First-principles data

Calculations on B–O bond cleavage in adsorbed BO, leaving B* and O*, on RhAl(110) with mixed Al/Rh termination with r²SCAN+rVV10//rev-vdW-DF2 (remark: the same calculation in rev-vdW-DF2 missed its lab check) yield an Ea from the adsorbed reactant of 1.88 eV.
Calculations on the loss of one H atom from adsorbed CH3C(CH)OH to the Cu(111) surface, leaving CH3C(CH)O* and H* with rev-vdW-DF2 (remark: this method missed its lab check) yield an Ea from the adsorbed reactant of 0.80 eV.
Calculations on the reaction Ru(tmm)(CO)3* → Ru(tmm)(CO)2* + CO* on Ru(10-11) (tmm: trimethylenemethane) with rev-vdW-DF2 (remark: this method missed its lab check; the saddle is mainly another motion than the bond's breaking) yield an Ea from the adsorbed reactant of 0.17 eV and an apparent activation barrier, referenced to the gas-phase reactant of -4.13 eV.
Calculations on the reaction Al(CH3CH(CH2)CH3)2(Cp)* → Al(CH3CH(CH2)CH3)2* + (Cp)* on Al-terminated Al3Ta(110) with optB88-vdW//rev-vdW-DF2 (remark: the same calculation in rev-vdW-DF2 missed its lab check; the barrier may be too low, as DFT didn't follow the whole path) yield an Ea from the adsorbed reactant of 0.15 eV and an apparent activation barrier, referenced to the gas-phase reactant of -0.99 eV.
Calculations on the reaction Al(C2H5)2(dmap)* → Al(C2H5)(dmap)* + C2H5* on Al/Ni-terminated NiAl(110) (dmap: 1-dimethylamino-2-propoxide) with optB88-vdW//rev-vdW-DF2 (remark: the same calculation in rev-vdW-DF2 missed its lab check) yield an Ea from the adsorbed reactant of 0.34 eV and an apparent activation barrier, referenced to the gas-phase reactant of -1.51 eV.
Calculations on the reaction Rh(cyclo[CH2CH2CHCHCH2CHCHCH])* → Rh* + cyclo[CH2CH2CHCHCH2CHCHCH]* on Rh(211) with RPBE//rev-vdW-DF2 (remark: the barrier may be too low, as DFT didn't follow the whole path; DFT didn't follow the whole path) yield an Ea from the adsorbed reactant of 0.84 eV.
With rev-vdW-DF2, we obtain for the loss of one O atom from adsorbed CH3CCC(CH3)O to the Mo(110) surface, leaving CH3CCCCH3* and O* (remark: this method missed its lab check) an Ea from the adsorbed reactant of 0.23 eV and an apparent activation barrier, referenced to the gas-phase reactant of -4.71 eV.
Calculations on SiF* dissociation to F* and Si* on the Si-terminated (112) surface of tetragonal MoSi2 with r²SCAN+rVV10//rev-vdW-DF2 (remark: the same calculation in rev-vdW-DF2 missed its lab check; the surface itself rearranges) yield an Ea from the adsorbed reactant of 0.89 eV.